Within DFT (LDA), tetragonal CrCuPt6 [I4/mmm] is found to have a magnetic moment of 0.26 Bohr magnetons per atom.